{"compound": "ordered Zr0.5Ti0.5AgIn", "space_group": "P-4m2, #115", "method": "BLYP", "remark": "doubtful: it includes the strain energy of another functional's geometry", "energy of mixing from ZrAgIn and TiAgIn in the F-43m structure [meV/atom]": 7.122}